First-principles data

Ac2SeH4 [R-3m] (on the lattice of Ac2SH4) was studied in HSE06, where its average nearest-neighbor distance equals 2.531 Å and its avg. NN distance at the Se site (14 neighbors) equals 3.218 Å. Within r²SCAN, tetragonal RbCd2Zn2As3 [P-4m2] (with the lattice vectors of RbMg2Zn2As3) is found to have an average nearest-neighbor distance of 2.725 Å and an avg. NN distance at the Cd site (9 neighbors) of 2.926 Å. Within r²SCAN, NbNi5Pd3 [Imm2] (on the lattice of NbPd3Au5) is found to have an average nearest-neighbor distance of 2.714 Å and an avg. NN distance at the Ni site (12 neighbors) of 2.884 Å. Within r²SCAN, hexagonal CaCdPH [P63mc] (with the lattice vectors of CaMgPH) is found to have an average nearest-neighbor distance of 2.186 Å and a first-shell ⟨d⟩ at the Cd site of 1.852 Å. Within GGA-PBEsol, rhombohedral KInO2 [R-3m] (with the lattice vectors of AgInO2) is found to have an average nearest-neighbor distance of 2.139 Å and an avg. NN distance at the K site (2 neighbors) of 2.172 Å. orthorhombic Y2ScInN4 [Pmmm] (with the lattice vectors of Y2ScGaN4) was studied in r²SCAN, where its average nearest-neighbor distance equals 2.319 Å and its avg. NN distance at the In site (6 neighbors) equals 2.383 Å. monoclinic Co3RuAl2 [Cm] (with the lattice vectors of Co3NiAl2) was studied in GGA-PBEsol, where its average nearest-neighbor distance equals 2.411 Å and its avg. NN distance at the Ru site (12 neighbors) equals 2.555 Å. Within GGA-PBEsol, cubic TiMnFe4 [F-43m] ([001], [110] shear strain component = +3.38%) is found to have an average nearest-neighbor distance of 2.433 Å, a shortest center-to-vertex distance in the Mn coordination polyhedron of 2.695 Å and a distance from manganese to the furthest atom in its first coordination sphere of 2.899 Å. Zr4Ti3Al5V4 [I4mm] (on the lattice of Zr4Ti3Mn5V4) was studied in GGA-PBEsol, where its average nearest-neighbor distance equals 2.592 Å and its first-shell ⟨d⟩ at the Al site equals 2.781 Å. orthorhombic Cs2K4I5Br [Amm2] ([001], [010] shear strain component = +5.4%) was studied in HSE06, where its average nearest-neighbor distance equals 3.510 Å, its shortest center-to-vertex distance in the K coordination polyhedron equals 3.302 Å and its distance from potassium to the furthest atom in its first coordination sphere equals 3.974 Å. Within r²SCAN, tetragonal Ti8AgAuAl6 [I4/mmm] (with the lattice vectors of Ti8AgAuGa6) is found to have an average nearest-neighbor distance of 2.791 Å and an avg. NN distance at the Al site (12 neighbors) of 2.803 Å. tetragonal IrRh6In [P4/mmm] (+3% uniaxial deformation along [001], cell otherwise fixed) was studied in r²SCAN, where its average nearest-neighbor distance equals 2.705 Å, its shortest center-to-vertex distance in the Ir coordination polyhedron equals 2.697 Å and its distance from iridium to the furthest atom in its first coordination sphere equals 2.728 Å. orthorhombic Ba2SnBi2 [Ibam] (with the lattice vectors of Ba2ZnBi2) was studied in r²SCAN, where its average nearest-neighbor distance equals 3.223 Å and its avg. NN distance at the Sn site (4 neighbors) equals 3.083 Å. tetragonal Rb2Al2PbSn [P4mm] (with the lattice vectors of Rb2In2PbSn) was studied in r²SCAN, where its average nearest-neighbor distance equals 3.200 Å and its avg. NN distance at the Al site (12 neighbors) equals 3.424 Å. B2 RuAl [Pm-3m] (+1.5% shear strain between [001] and [110]) was studied in r²SCAN, where its average nearest-neighbor distance equals 2.564 Å, its shortest center-to-vertex distance in the Ru coordination polyhedron equals 2.564 Å and its distance from ruthenium to the furthest atom in its first coordination sphere equals 2.601 Å. Within r²SCAN, InAl3AsSb3 [R3m] (on the lattice of InAl3PSb3) is found to have an average nearest-neighbor distance of 2.596 Å and an avg. NN distance at the As site (4 neighbors) of 2.591 Å. orthorhombic ordered GeSe0.25Te0.75 [Pmc21] (+3% (001) biaxial strain, out-of-plane dimension fixed) was studied in r2SCAN+rVV10, where its average nearest-neighbor distance equals 2.695 Å, its shortest center-to-vertex distance in the Se coordination polyhedron equals 2.555 Å and its distance from selenium to the furthest atom in its first coordination sphere equals 2.677 Å. rhombohedral As2Ga2S3Te3 [R3m] (+1% (0001) biaxial strain, out-of-plane dimension fixed) was studied in r2SCAN+rVV10, where its average nearest-neighbor distance equals 2.660 Å, its shortest center-to-vertex distance in the S coordination polyhedron equals 2.456 Å and its distance from sulfur to the furthest atom in its first coordination sphere equals 2.779 Å. trigonal PbMg2Cl6 [P-31m] ([1-100], [11-20] shear strain component = +3.38%) was studied in HSE06, where its average nearest-neighbor distance equals 2.539 Å, its shortest center-to-vertex distance in the Mg coordination polyhedron equals 2.490 Å and its distance from magnesium to the furthest atom in its first coordination sphere equals 2.518 Å. Within r²SCAN, rhombohedral Nb2V3Fe [R-3m] (+1.6% (0001) biaxial strain, out-of-plane dimension fixed) is found to have an average nearest-neighbor distance of 2.607 Å, a shortest center-to-vertex distance in the V coordination polyhedron of 2.472 Å and a distance from vanadium to the furthest atom in its first coordination sphere of 2.554 Å. Within r²SCAN, monoclinic RbVS2O8 [C2/m] (with the lattice vectors of KVS2O8) is found to have an average nearest-neighbor distance of 1.625 Å and an avg. NN distance at the Rb site (10 neighbors) of 2.966 Å. Within r²SCAN, orthorhombic La3Pd4Ag4 [Immm] (with the lattice vectors of La3Pd4Zn4) is found to have an average nearest-neighbor distance of 2.757 Å and an avg. NN distance at the Ag site (10 neighbors) of 2.944 Å. Within GGA-PBEsol, tetragonal Ag4Mg5Tl [P4/mmm] (with the lattice vectors of Ag4Mg5Al) is found to have an average nearest-neighbor distance of 2.848 Å and an avg. NN distance at the Tl site (14 neighbors) of 3.256 Å. monoclinic Cu4BeZnGe2Se6Te2 [Pm] (+1.6% (001) biaxial strain, out-of-plane dimension fixed) was studied in r²SCAN, where its average nearest-neighbor distance equals 2.417 Å, its shortest center-to-vertex distance in the Cu coordination polyhedron equals 2.419 Å and its distance from copper to the furthest atom in its first coordination sphere equals 2.557 Å. Within GGA-PBEsol, rhombohedral Ru2Ag2Co [R3m] (uud state) is found to have an average nearest-neighbor distance of 2.614 Å. Within GGA-PBEsol, tetragonal Nd2MnO4 [I4/mmm] (with the lattice vectors of Nd2CuO4) is found to have an average nearest-neighbor distance of 2.131 Å and an avg. NN distance at the Mn site (4 neighbors) of 1.946 Å. Within r²SCAN, cubic Ir3Cd7 [Im-3m] (-1.5% (111) biaxial strain, out-of-plane dimension fixed) is found to have an average nearest-neighbor distance of 2.730 Å, a shortest center-to-vertex distance in the Ir coordination polyhedron of 2.703 Å and a distance from iridium to the furthest atom in its first coordination sphere of 2.785 Å. Within r2SCAN+rVV10, monoclinic FeV2TeS5 [Cm] (with the lattice vectors of FeNb2TeS5) (remark: doubtful) is found to have an average nearest-neighbor distance of 2.344 Å and an avg. NN distance at the V site (7 neighbors) of 2.484 Å. A 2D sheet of ordered HfSe0.75Te1.25 (ε_biax = +1.5% in plane) was studied in r²SCAN, where its average nearest-neighbor distance equals 2.768 Å, its distance between the outermost atomic planes equals 3.582 Å, its shortest center-to-vertex distance in the Se coordination polyhedron equals 2.671 Å and its distance from selenium to the furthest atom in its first coordination sphere equals 2.688 Å. cubic PtCo2 [Fd-3m] (AFM ↑↑↓↓) was studied in GGA-PBEsol, where its average nearest-neighbor distance equals 2.471 Å. Within r²SCAN, hexagonal CaIr5 [P6/mmm] (with the lattice vectors of CaCo5) is found to have an average nearest-neighbor distance of 2.489 Å and a first-shell ⟨d⟩ at the Ir site of 2.443 Å. Within r²SCAN, Al3N2As [I-4m2] (+1.5% biaxial strain in the (001) plane, other dimensions held) is found to have an average nearest-neighbor distance of 2.042 Å, a shortest center-to-vertex distance in the As coordination polyhedron of 2.358 Å and a distance from arsenic to the furthest atom in its first coordination sphere of 2.358 Å.